Crystal & Case & Method & Remark & Result \\
\hline
Al(C2H5)(acac) adsorbed on Al-terminated θ-CuAl2(001) & acac: acetylacetonate & rev-vdW-DF2 & - & d$_{max}$(C-O) within the adsorbate 1.50 Å \\
SiClOC(CH$_3$)(CHC(CH$_3$)(O)) adsorbate on the Si-terminated (111) surface of CoSi$_2$ & - & rev-vdW-DF2 & - & d$_{max}$(C-O) within the adsorbate 1.45 Å; O–Si bond distance in the adsorbate 1.66 Å; Si–Cl bond distance in the adsorbate 2.07 Å \\
Ta(NH3)Cp(CO)2 adsorbed on N-terminated ε-TaN(10-11) & - & rev-vdW-DF2 & a bond is so stretched that an adsorbate may be little more than its pieces; a pose with a barely broken bond is lower; some starts fell apart, so it may be short-lived & d$_{max}$(C-O) within the adsorbate 1.35 Å; Ta–N bond distance in the adsorbate 2.32 Å \\
Rh(acac)(CO)2 adsorbed on Al/Rh-terminated RhAl(110) & acac: acetylacetonate & rev-vdW-DF2 & - & d$_{max}$(C-O) within the adsorbate 1.38 Å; d$_{max}$(Rh-C) within the adsorbate 2.02 Å \\
Ti(CH3CH(CH3)O)(CH3C(CH3)O) adsorbed on Si-terminated C49-TiSi2(021) (axes a < c < b) & - & rev-vdW-DF2 & the surface itself rearranges & d$_{max}$(C-O) within the adsorbate 1.50 Å \\
Mo(CH2CCH2)Cp(CO)2 adsorbed on Mo(111) & - & rev-vdW-DF2 & - & d$_{max}$(C-O) within the adsorbate 1.39 Å \\
Ru(C2H4)Cl(CO)3 adsorbed on Ru(0001) & - & rev-vdW-DF2 & a ligand is bound by another atom than usual; some starts fell apart, so it may be short-lived & d$_{max}$(C-O) within the adsorbate 1.24 Å; Ru–O bond distance in the adsorbate 2.33 Å; Ru–Cl bond distance in the adsorbate 2.57 Å \\
Ir(CH$_2$CHCH$_2$)(CO)$_2$ adsorbed on Si-terminated IrSi(011) (axes b < a < c) & - & rev-vdW-DF2 & - & d$_{max}$(C-O) within the adsorbate 1.19 Å \\
Ti(CH3CH(CH3)O)3(CH3C(CH3)O) adsorbed on N/Ti-terminated TiN(100) & - & rev-vdW-DF2 & - & d$_{max}$(C-O) within the adsorbate 1.43 Å; Ti–C bond distance in the adsorbate 2.41 Å \\
Zn(C2H5)(acac) adsorbed on Co(0001) & acac: acetylacetonate & rev-vdW-DF2 & a bond is so stretched that an adsorbate may be little more than its pieces; some starts fell apart, so it may be short-lived & d$_{max}$(C-O) within the adsorbate 1.36 Å; C–H bond distance in the adsorbate 1.15 Å \\
Al(N(CH$_3$)$_2$)2(acac)(ads) on IrAl(110) (Al/Ir termination) & acac: acetylacetonate & rev-vdW-DF2 & - & d$_{max}$(C-O) within the adsorbate 1.48 Å; d$_{max}$(Al-N) within the adsorbate 1.89 Å; d$_{max}$(C-N) within the adsorbate 1.49 Å \\
Al(C$_2$H$_5$)$_2$(acac) fragment on mixed-terminated (Al/Ni) NiAl(110) & acac: acetylacetonate & rev-vdW-DF2 & - & d$_{max}$(C-O) within the adsorbate 1.47 Å \\
SiClOC(CH$_3$)(CHC(CH$_3$)(O)) adsorbed on Co/Si-terminated CoSi(100) & - & rev-vdW-DF2 & - & d$_{max}$(C-O) within the adsorbate 1.41 Å; O–Si bond distance in the adsorbate 1.66 Å; Si–Cl bond distance in the adsorbate 2.15 Å \\